{"formula": "amorphous In-Ga-Zn oxide (In:Ga:Zn = 3:1:1)", "case": "O atom (bonded to 4 In; 3.53 Å from the defect) at an O vacancy (charge +2; the missing O was bonded to 4 In; nearest metals In at 2.2 Å, In at 2.5 Å, In at 2.6 Å, In at 2.7 Å and In at 3.1 Å)", "xc": "DFT-r2SCAN", "remark": "such values missed their lab check; a learned potential made the glass; the sign means little, as η is near 1", "¹⁷O quadrupolar coupling constant C_Q [MHz]": 3.41, "asymmetry ηQ of the quadrupole coupling tensor": 0.90}
{"formula": "non-crystalline In2O3", "case": "O atom (bonded to 4 In at 2.11 to 2.21 Å), defect-free, quenched sample 5", "xc": "LAK on r²SCAN geometries", "remark": "such values missed their lab check; a learned potential made the glass", "¹⁷O quadrupolar coupling constant C_Q [MHz]": -1.47}
{"formula": "non-crystalline In–Ga–Zn oxide with [In]:[Ga]:[Zn] = 2:3:1", "case": "O atom (bonded to 2 In and 1 Zn at 1.95 to 2.08 Å), defect-free, quenched sample 7", "xc": "r²SCAN with semicore states", "remark": "such values missed their lab check; a learned potential made the glass", "¹⁷O quadrupolar coupling constant C_Q [MHz]": 5.31}
{"formula": "non-crystalline In–Ga–Zn oxide with [In]:[Ga]:[Zn] = 4:1:1", "case": "O atom (bonded to 3 In and 1 Ga; 2.47 Å from the defect) at an O vacancy (charge 0; the missing O was bonded to 4 In; nearest metals In at 1.8 Å, In at 2.0 Å, In at 2.4 Å, In at 2.7 Å and In at 3.6 Å)", "xc": "HSE06 on r²SCAN geometries", "remark": "such values missed their lab check; a learned potential made the glass; it may ionize in a larger cell", "¹⁷O quadrupolar coupling constant C_Q [MHz]": -1.91}